DFT results

- Na<sub>2</sub>O<sub>5</sub>PbSr<sub>2</sub> (space group P-1, No. 2): HSE06 calculated electronic band gap 2.8 eV
- Al<sub>8</sub>Ca<sub>3</sub>Li (space group P-4m2, No. 115): r²SCAN mass density 2.31 g/cm^3, formation energy ΔE<sub>cp</sub> relative to the most competing phases 26 meV atom⁻¹, energy of cohesion 3.32 eV per atom, electronic density of states at the Fermi level N(E<sub>F</sub>) 0.52 per eV per atom
- AsAuTe (space group Pca2<sub>1</sub>, No. 29): r²SCAN+D4 magnetization M 0.0 μB/atom
- K2Au3Ge5 (space group Ibam): PBE cell volume per atom 23 A^3/atom
- Cl<sub>6</sub>K<sub>2</sub>Pb (space group P-31m, No. 162): r²SCAN+rVV10 formation energy per atom -1.5 eV per atom
- Ga<sub>2</sub>SiSr (space group Cmcm, No. 63): isotropic Eliashberg theory in PBEsol superconducting T<sub>c</sub> within the isotropic approximation to Eliashberg theory 0.3 K
- Ruddlesden-Popper O<sub>4</sub>Sr<sub>2</sub>Ti: r²SCAN, of the electrons alone, at long wavelengths n 2.133, birefringence δ 0.053
- AgBi<sub>2</sub>Y (space group P4/nmm, No. 129): r²SCAN+rVV10 mass density 9.84 g/cm^3, formation energy ΔE<sub>cp</sub> relative to the most competing phases 36 meV atom⁻¹, energy of cohesion 3.69 eV per atom, electronic density of states at the Fermi level N(E<sub>F</sub>) 0.36 per eV per atom
- CoV (space group P4/mmm, No. 123), no spin: r²SCAN formation energy per atom 0.0 eV per atom
- K2In3 (space group I4/mmm): r²SCAN+rVV10 formation energy per atom -0.2 eV per atom
- Ga<sub>3</sub>Ge<sub>3</sub>Rh<sub>4</sub>Sr (space group P-6m2, No. 187): r²SCAN formation energy per atom -0.5 eV per atom
- IPdTi<sub>6</sub> (space group Pm-3, No. 200): PBE formation energy per atom -0.1 eV per atom
- ClF<sub>13</sub>P<sub>2</sub>Sr<sub>2</sub> (space group C2, No. 5): HSE06 calculated E<sub>g</sub> (direct) 7.97 eV
- LaSiH (space group Cmcm): r²SCAN magnetization M 0.0 μB/atom
- Mg<sub>2</sub>O<sub>6</sub>TaTl (space group R3, No. 146): r²SCAN cell volume per atom 12 A^3/atom
- BrIIr<sub>2</sub>Te<sub>2</sub> (space group Pmm2, No. 25): r²SCAN+rVV10 formation energy per atom -0.3 eV per atom